DFT results

At the r2SCAN meta-GGA level, Y2Pt4GaAl intermetallic [P-3m1] shows a mean Bader charge (Y) of 1.83 e, a mean Bader charge (Pt) of -1.53 e, a mean Bader charge (Ga) of 0.58 e and a mean Bader charge (Al) of 1.88 e.

According to r2SCAN meta-GGA, Sc4Ir2Cu intermetallic [R-3m] has a colour CIELAB (L*) of 74, a colour CIELAB (a*) of 0.00, a colour CIELAB (b*) of 8 and a colour CIELAB (C*) of 8.

According to r2SCAN meta-GGA, CaPtAuGe2 (calcium platinum gold germanide) [P4/nmm] has an electrons per atom (filled shells, Ge 4p) of 3.1 and a band centre from the Fermi level (filled shells, Ge 4p) of -3.61 eV.

At the r2SCAN meta-GGA level, Rb2NaInO3 [Cmme] shows a nearest neighbours (In–O) of 2.04 Å, a nearest neighbours (Na–O) of 2.36 Å and a nearest neighbours (Rb–O) of 2.89 Å.

At the r2SCAN meta-GGA level, PtInGa [Pnma] shows a field gradient Vzz (In) of -2.81 ×10²¹ V/m², a field gradient's asymmetry (In) of 0.18, a quadrupole coupling size (In) of 52.5 MHz, a highest NQR line (In) of 8.73 MHz, a field gradient Vzz (Ga) of 2.24 ×10²¹ V/m² and a field gradient's asymmetry (Ga) of 0.03.

According to r2SCAN meta-GGA, Mo2Co intermetallic [I4/mcm] has an interband ε2 (0.5 eV) of 84, an interband ε2 (0.75 eV) of 58, an interband ε2 (1 eV) of 50, an interband ε2 (1.25 eV) of 46, an interband ε2 (1.5 eV) of 44 and an interband ε2 (2 eV) of 36.

According to HSE06 hybrid DFT, RaNi4O8 (radium nickel oxide) [R-3m] has a sizes of the largest moments within atomic spheres (Ni) of 1.70 μB.

At the r2SCAN meta-GGA level, LaSc2Cu4Al intermetallic [R-3m] shows a reflectance (450 nm) of 38 %, a reflectance (550 nm) of 55 %, a reflectance (633 nm) of 66 % and a reflectance (650 nm) of 68 %.

According to r2SCAN meta-GGA, Cu4HfSe4 (copper hafnium selenide) [I-42m] has a calculated least direct gap of 1.54 eV and a calculated band gap with spin-orbit coupling of 1.54 eV.

According to r2SCAN meta-GGA, PtAl8 intermetallic [I4/mmm] has a states at the Fermi level per eV per atom of its element (Pt 5d) of 0.26 and a states at the Fermi level per eV per atom of its element (Al 3p) of 0.27.

According to HSE06 hybrid DFT, HfNbN (hafnium niobium nitride) [P4/nmm] has a calculated band gap of 0.00 eV.

According to r2SCAN meta-GGA, Ti3Mn2Ga intermetallic [P4/mmm] has a formation energy of -0.28 eV/atom.